DFT results

crystal & space group & case & theory & remark & result \\
\hline
Fe5PdNi6 & Immm & - & DFT-PBEsol & - & volume 11.1 Å³ per atom \\
Sc5Co4Pd & P4/mmm & - & DFT (LDA) & - & density of states within about 0.2 eV of the Fermi level 0.549 states/eV per atom \\
As3InS6 & Cmc2_1 & - & PET-MAD-S 1.6 (machine-learned potential) & - & volume 25.7 Å³ per atom \\
ordered Cs0.25Rb0.75GdSe2 & R-3m & - & PBEsol+SOC & - & largest spin moment on one atom 6.732 μB; largest orbital moment on one atom, in size 0.046 μB \\
8H-silicon carbide & - & strained +1.8% in shear between [11-20] and [1-100] & hybrid DFT (HSE06) & - & mean distance to the nearest neighbour 1.875 Å; shortest distance from C to its first shell of neighbours 1.874 Å; longest distance from C to its first shell of neighbours 1.889 Å \\
ordered Ba0.75Ca0.25S & Pmma & - & DFT-PBEsol & - & computed band gap 1.99 eV \\
RbNaPb2Bi2 & P3m1 & - & DFT-PBEsol & without LO-TO splitting & top optical phonon 143 cm⁻¹ \\
ordered Ga0.25Al0.75P0.5Sb0.5 & Amm2 & [001] axis strained uniaxially by -1% & DFT-PBEsol & - & hole mass (harmonic mean over directions) 0.208 m_e; energy relative to the unstrained cell 0.515 meV/atom; uniaxial stress, positive in tension -0.669 GPa \\
Pb4Sn3S7 & Imm2 & [100] axis strained uniaxially by -4.5% & hybrid DFT (HSE06) & - & volume 25.2 Å³ per atom \\
MnFe2Ni & P4/mmm & biaxially strained by +0.8% in the (001) plane & DFT-PBEsol & doubtful & density of states within about 0.2 eV of the Fermi level 1.054 states/eV per atom; mean Fermi velocity 3.076 10⁵ m/s; spin polarisation near the Fermi level 11.38 %; largest spin moment on one atom 1.874 μB; energy relative to the unstrained cell 1.284 meV/atom; mean in-plane stress, positive in tension 2.215 GPa \\
C4H4N6S2 & C2/c & P = 8 GPa & r2SCAN+D3(BJ) & - & longest distance from N to its first shell of neighbours 1.356 Å; change in volume -21.64 % \\
Fe6BGe2 & P-62m & - & PBEsol+DMFT & - & largest lasting moment of a d shell in the paramagnet 1.609 μB; largest instantaneous moment of a d shell 2.192 μB; mass enhancement of the quasiparticles 3.735 \\
Au4In3Sb & P2/c & - & DFT (r2SCAN) & - & density of states within about 0.4 eV of the Fermi level 0.326 states/eV per atom \\
CaLa2IrO6 & R-3 & - & DFT (r2SCAN) & - & net moment 0.10 μB per atom \\
SnZnGe2O6 & R3 & - & N12-SX & doubtful: the result may have an error that comes from the set-up or the analysis & median energy of the optical transitions 9.735 eV \\
NiAu2Sn4 & R-3m & - & PBEsol+DMFT & - & largest lasting moment of a d shell in the paramagnet 0.071 μB; largest instantaneous moment of a d shell 0.960 μB; mass enhancement of the quasiparticles 1.097 \\